[LDA (VWN)] HfNb2VC4 in R3m: density of states within about 0.2 eV of the Fermi energy = 0.420 states/eV per atom